DFT results

B4 Co2 Nb1 in Immm, no. 71; r²SCAN; mean atomic volume: 8.4 Å³ per atom
Ag2 Mg1 Sr2 in P4/mbm, no. 127; r²SCAN; mean net atomic charge of Sr from Bader analysis: 1.29 e; mean net atomic charge of Mg from Bader analysis: 0.37 e; mean net atomic charge of Ag from Bader analysis: -1.48 e
Pt2 Zn1 in P2/m, no. 10; r²SCAN (remark: metallic, and in good metals electrons carry most of the heat); bulk modulus divided by modulus of rigidity: 3.17; longitudinal wave velocity: 4.27 km s⁻¹; shear sound velocity: 2.01 km s⁻¹; average sound velocity: 2.26 km s⁻¹; Debye temp.: 276 K; glass limit of κ_lat: 0.77 W/mK
Cd2 Cu2 Sb4 Sr3 in P-3m1, no. 164; r²SCAN+rVV10; m_e*: 0.61 m0
Ca2BiO4 in Fd-3m; HSE; theoretical direct band gap: 1.32 eV; theoretical SOC-corrected band gap: 1.03 eV
F1 O4 P1 W1 in C2/c, no. 15; r²SCAN+U shifted to the HSE06 gap; long-wavelength limit of the optical refractive index n_∞: 1.81; ε_∞: 3.28; optical constant n at 589 nm: 1.90; zero-frequency electronic birefringence Δn(0): 0.111; birefringence at a wavelength of 589 nm: 0.148; threshold energy for direct absorption of 1 per micrometer: 2.20 eV
B3 V1 in C2/m, no. 12; r²SCAN; Fermi-level DOS projected onto V 3d orbitals (per eV per V atom): 0.57; Fermi-level DOS projected onto B 2p orbitals (per eV per B atom): 0.046
Sc3Rh2Si4 in Pnma; r²SCAN; shortest Rh–Si bond length: 2.34 angstrom; closest Si–Si contact distance: 2.39 angstrom; shortest Sc–Si bond length: 2.64 angstrom